Simulation summary

[DFT (r2SCAN)] Hf2Sn3O10 [C2/m]: calculated direct gap Eg^dir = 2.85 eV
[DFT (PBE)] K4SrU3O12 [Im-3m]: calculated direct gap Eg^dir = 2.14 eV